When the band of the O-H stretch of hydrogen-bonded OH bonded to Ga and In (one mode per cell) at the reacting site before the step O-MoO2Cl* + H2O → O-MoO2(OH)* + HCl (earlier: MoO2Cl2 binds at O-H and loses Cl as HCl) on amorphous InGaZnO<sub>4</sub> with 6.9 OH/nm² (cell covering 1.2 square nanometres) is calculated with PBEsol (remark: such values missed their lab check in r2SCAN+rVV10; one small patch, and a learned potential made the glass), the harmonic wavenumber is 3109 cm⁻¹.
When a nearest-neighbor Vac<sub>W</sub>–C<sub>S</sub> pair in 2H-tungsten disulfide (2H polytype, at the measured lattice, charge 0, C1 symmetry, local vibrational mode: the 5th highest of 6, mostly of atoms other than the defect's C, in a phonon gap) is calculated with r2SCAN (remark: its lab check passed, but had no case like this), the harmonic wavenumber is 276 cm⁻¹, the ω<sub>harm</sub> (¹²C → ¹³C at the defect's C) is 276 cm⁻¹ and the ω<sub>harm</sub> (³²S → ³⁴S, one atom 1.80 Å from the defect C) is 273 cm⁻¹.